Computed values

Th2NBiO (I-4m2) by PBEsol → hole effective mass (harmonic mean over directions) 0.245 mₑ, isotropic shear modulus μ (Hill approximation) 47.86 GPa, VRH-averaged elastic modulus E 124.0 GPa, c<sub>11</sub> 212.5 GPa, c<sub>12</sub> 52.85 GPa
LiBa<sub>3</sub>SrBi<sub>3</sub>O<sub>12</sub> (R-3m) by TASK (remark: doubtful) → hole effective mass (harmonic mean over directions) 1.289 mₑ
AgAsO3 (C2/m) by HISS (remark: doubtful) → hole effective mass (harmonic mean over directions) 1.051 mₑ
RbAg<sub>2</sub>AuSe<sub>2</sub> (C2/m) by vdW-DF (remark: doubtful: it relaxed to a cell whose proportions differ from the given one's by over 8%) → hole effective mass (harmonic mean over directions) 0.620 mₑ, isotropic shear modulus μ (Hill approximation) 9.44 GPa, VRH-averaged elastic modulus E 24.20 GPa, highest Gamma-point phonon wavenumber of the calculated cell 241.7 cm^-1, mixing energy relative to RbAg<sub>3</sub>Se<sub>2</sub> and RbAu<sub>3</sub>Se<sub>2</sub> in the P-3m1 structure -14.33 meV atom⁻¹, ν (Hill average) 0.282
ZnCdHg<sub>2</sub>S<sub>3</sub>Se (Pm) by mBEEF (remark: doubtful) → hole effective mass (harmonic mean over directions) 0.225 mₑ
Ca<sub>2</sub>AuAsO<sub>6</sub> (C2/m) by r2SCAN → hole effective mass (harmonic mean over directions) 3.838 mₑ
CdSnZn2Te4 (I-4) by r2SCAN → hole effective mass (harmonic mean over directions) 0.491 mₑ
PbGe<sub>2</sub>F<sub>6</sub> (C2/m) by r2SCAN → hole effective mass (harmonic mean over directions) 1.422 mₑ
ZnAlPS (R3m) by r2SCAN → hole effective mass (harmonic mean over directions) 0.387 mₑ
K<sub>2</sub>SrZn<sub>2</sub>S<sub>4</sub> (C2/m) by r2SCAN → hole effective mass (harmonic mean over directions) 0.956 mₑ
Al<sub>5</sub>Ga<sub>3</sub>As<sub>6</sub>Sb<sub>2</sub> (Cm) by PBEsol (remark: doubtful: the gap is so narrow that the bands may be inverted) → hole effective mass (harmonic mean over directions) 0.174 mₑ
MgY<sub>2</sub>Te<sub>4</sub> (C2/m) by rSCAN → hole effective mass (harmonic mean over directions) 0.391 mₑ
SnGe<sub>3</sub>S<sub>4</sub>Se<sub>4</sub> (P222) by mBJ → hole effective mass (harmonic mean over directions) 2.740 mₑ
InAl<sub>4</sub>P<sub>4</sub>Sb (Imm2) by v2-sregTM → hole effective mass (harmonic mean over directions) 0.345 mₑ
RbAlS<sub>2</sub> (Ama2) by HSE12+SOC (remark: doubtful) → hole effective mass (harmonic mean over directions) 2.323 mₑ
Li<sub>4</sub>La<sub>3</sub>SbO<sub>8</sub> (I4mm) by PBEsol → hole effective mass (harmonic mean over directions) 0.192 mₑ